{"formula": "dissociative electron ionisation of an isolated GeHFCl2 molecule giving neutral GeHFCl, Cl⁺ and 2 outgoing electrons", "xc": "B2GP-PLYP-D3(BJ)//ωB97X-D3(BJ)", "remark": "not checked against measurements", "thermodynamic threshold energy at 0 K [eV]": 16.90}
{"formula": "gas-phase dissociative electron attachment e⁻ + B(NHMe)3 → B(NHMe)2⁻ + NHMe", "xc": "CCSD(T)//ωB97X-D3(BJ)", "remark": "not checked against measurements", "thermodynamic threshold energy at 0 K [eV]": 4.85}
{"formula": "gas-phase DI process e⁻ + Mo(PF3)5 → 2e⁻ + Mo(PF3)4⁺ + PF3", "xc": "B2GP-PLYP-D3(BJ)//ωB97X-D3(BJ)", "remark": "not checked against measurements", "thermodynamic threshold energy at 0 K [eV]": 10.28}
{"formula": "gas-phase ion-pair formation e⁻ + AlMe2(OEt) → AlMe2⁺ + OEt⁻ + e⁻", "xc": "r2SCAN-D4//ωB97X-D3(BJ)", "remark": "not checked against measurements", "thermodynamic threshold energy at 0 K [eV]": 9.45}
{"formula": "electron ionization of gaseous RuO(OH) with neutral loss of RuO to leave OH⁺ and 2 free electrons", "xc": "B2GP-PLYP-D3(BJ)//ωB97X-D3(BJ)", "remark": "not checked against measurements; a ground state's spin is unsure", "thermodynamic threshold energy at 0 K [eV]": 16.77}
{"formula": "AlI⁻ formation by electron attachment to gas-phase AlFI with loss of a neutral fluorine atom", "xc": "CCSD(T)//ωB97X-D3(BJ)", "remark": "not checked against measurements", "thermodynamic threshold energy at 0 K [eV]": 4.23}
{"formula": "dissociative electron capture by gaseous AlH2(NCO) to give AlH(NCO) + H⁻", "xc": "ωB97M-V//ωB97X-D3(BJ)", "remark": "not checked against measurements", "thermodynamic threshold energy at 0 K [eV]": 2.89}
{"formula": "electron ionization of gaseous TiF3(NH2) with neutral loss of TiF3 to leave NH2⁺ and 2 free electrons", "xc": "B2GP-PLYP-D3(BJ)//ωB97X-D3(BJ)", "remark": "not checked against measurements", "thermodynamic threshold energy at 0 K [eV]": 14.64}
{"formula": "the gas-phase dissociative ionization e⁻ + SiH(NHtBu)2 → SiH(NHtBu)⁺ + NHtBu + 2 e⁻", "xc": "B2GP-PLYP-D3(BJ)//ωB97X-D3(BJ)", "remark": "not checked against measurements", "thermodynamic threshold energy at 0 K [eV]": 10.32}
{"formula": "gas-phase dissociative electron attachment e⁻ + InH2Ph → InH2⁻ + Ph", "xc": "B2GP-PLYP-D3(BJ)//ωB97X-D3(BJ)", "remark": "not checked against measurements", "thermodynamic threshold energy at 0 K [eV]": 1.96}
{"formula": "gas-phase dissociative electron attachment e⁻ + SnMe3(NCO) → SnMe2(NCO)⁻ + CH3", "xc": "PBE0-D3(BJ)//ωB97X-D3(BJ)", "remark": "not checked against measurements", "thermodynamic threshold energy at 0 K [eV]": 0.53}
{"formula": "dissociative electron ionisation of an isolated OsOCl2 molecule giving neutral OsCl2, O⁺ and 2 outgoing electrons", "xc": "PBE0-D3(BJ)//ωB97X-D3(BJ)", "remark": "not checked against measurements", "thermodynamic threshold energy at 0 K [eV]": 19.45}
{"formula": "gas-phase dissociative ionization e⁻ + GeMe2(SiH3) → GeMe(SiH3)⁺ + CH3 + 2 e⁻", "xc": "r2SCAN-D4//ωB97X-D3(BJ)", "remark": "not checked against measurements", "thermodynamic threshold energy at 0 K [eV]": 9.86}
{"formula": "gas-phase dissociative electron attachment e⁻ + Ir(acac)(C4H6) → Ir(C4H6)⁻ + acac", "case": "acac: acetylacetonato, ligand: butadiene", "xc": "PBE0-D3(BJ)//ωB97X-D3(BJ)", "remark": "not checked against measurements", "thermodynamic threshold energy at 0 K [eV]": 4.06}
{"formula": "the gas-phase dissociative electron attachment e⁻ + TeH(CF3) → TeH + CF3⁻", "xc": "r2SCAN-D4//ωB97X-D3(BJ)", "remark": "not checked against measurements", "thermodynamic threshold energy at 0 K [eV]": 0.52}
{"formula": "gas-phase dissociative ionization e⁻ + AcOnBu → CH3CH2CH2CHOC(O)CH3⁺ + H + 2 e⁻", "case": "parent molecule: butyl acetate", "xc": "PBE0-D3(BJ)//ωB97X-D3(BJ)", "thermodynamic threshold energy at 0 K [eV]": 10.52}
{"formula": "gas-phase dissociative ionization e⁻ + Co(CO)2(NO)(NCMe) → Co(CO)2(NO)⁺ + MeCN + 2 e⁻", "case": "NCMe: acetonitrile", "xc": "PBE0-D3(BJ)//ωB97X-D3(BJ)", "remark": "not checked against measurements", "thermodynamic threshold energy at 0 K [eV]": 8.54}
{"formula": "gas-phase ion-pair formation e⁻ + BCl2(NHMe) → BCl2⁻ + NHMe⁺ (rearranged) + e⁻", "xc": "PBE0-D3(BJ)//ωB97X-D3(BJ)", "remark": "not checked against measurements", "thermodynamic threshold energy at 0 K [eV]": 10.38}
{"formula": "gas-phase dissociative ionization e⁻ + SnEt4 → SnEt3 + C2H5⁺ + 2 e⁻", "xc": "PBE0-D3(BJ)//ωB97X-D3(BJ)", "remark": "not checked against measurements", "thermodynamic threshold energy at 0 K [eV]": 10.81}
{"formula": "the gas-phase dissociative ionization e⁻ + PH2Cl → PH2⁺ + Cl + 2 e⁻", "xc": "PBE0-D3(BJ)//ωB97X-D3(BJ)", "remark": "not checked against measurements", "thermodynamic threshold energy at 0 K [eV]": 13.30}
{"formula": "Sn⁻ production from gas-phase SnI by electron attachment with I atom loss", "xc": "ωB97M-V//ωB97X-D3(BJ)", "remark": "not checked against measurements", "thermodynamic threshold energy at 0 K [eV]": 1.55}
{"formula": "dissociative electron capture by gaseous SbH2Br to give SbH2 + Br⁻", "xc": "PBE0-D3(BJ)//ωB97X-D3(BJ)", "remark": "not checked against measurements", "thermodynamic threshold energy at 0 K [eV]": -0.55}
{"formula": "gas-phase dissociative electron attachment e⁻ + SnH2(NMe2)2 → SnH(NMe2)2 + H⁻", "xc": "B2GP-PLYP-D3(BJ)//ωB97X-D3(BJ)", "remark": "not checked against measurements", "thermodynamic threshold energy at 0 K [eV]": 2.35}
{"formula": "AsFBr⁻ formation by electron attachment to gas-phase AsFBr2 with loss of a neutral bromine atom", "xc": "r2SCAN-D4//ωB97X-D3(BJ)", "remark": "not checked against measurements; a ground state's spin is unsure", "thermodynamic threshold energy at 0 K [eV]": 1.36}